Simulation summary

When substitutional vanadium on the tantalum site in monoclinic HfTa₂C₃ (C2/m) (on 1 of 10 sublattice sites) is calculated with PET-MAD-S 1.6 (machine-learned potential), the substitution energy E_sub is 0.5 eV. We ran r2SCAN+D3(BJ) on substitutional sulfur on the nitrogen site (next to 4 Si) in rhombohedral GeSi₅N₈ (R3̄m) (on 1 of 16 sublattice sites) (remark: doubtful: it includes the strain energy of another functional's geometry) and found that its substitution energy E_sub is 4.7 eV. When substitutional tantalum on the titanium site in cubic SrTiO₃ (Pm3̄m) (on 1 of 8 sublattice sites) is calculated with PBEsol (remark: doubtful), the substitution energy E_sub is 0.6 eV. When Y substituting for Sr in Sr2ZnN2 (I4/mmm) (1 in 10) is calculated with MACE-MPA-0 (machine-learned potential), the substitution energy E_sub is -1.4 eV.